At the DFT-r2SCAN level, TbPdGe2 in Immm, No. 71 shows a resistivity times mean free path along worst axis of 39.1 ×10⁻¹⁶ Ω m². According to DFT-r2SCAN, Ni12RhGe3 in P4/mmm, No. 123 has a resistivity times mean free path along worst axis of 24.3 ×10⁻¹⁶ Ω m² and a spin polarisation of current of 27 %.